Simulation summary

crystal	case	method	remark	frozen-atom removal energy (to take neutral F far away with every atom frozen) [eV]
Si(100)-(2×1), with one H on each dimer atom, then modified (H replaced by F: 6.8 per nm²)	recoil ejection of F from the surface, kick along the outward normal to the F atom, which has 1 F-Si bond to the surface and is outermost, 1.18 nm² cell at 0 K	r2SCAN	this method missed its lab check on differences between elements' cohesive energies	5.72